Simulation summary

Calculations on the radium ruthenium chloride RaRuCl6 in C2/c with r²SCAN+rVV10 yield an average partial charge on radium by Bader partitioning of 1.66 e, an average partial charge on ruthenium by Bader partitioning of 1.41 e and an average partial charge on chlorine by Bader partitioning of -0.51 e.
Calculations on Cs2LiVF6 in C2/m with r²SCAN+U yield an average partial charge on cesium by Bader partitioning of 0.93 e, an average partial charge on lithium by Bader partitioning of 0.91 e, an average partial charge on vanadium by Bader partitioning of 2.07 e and an average partial charge on fluorine by Bader partitioning of -0.81 e.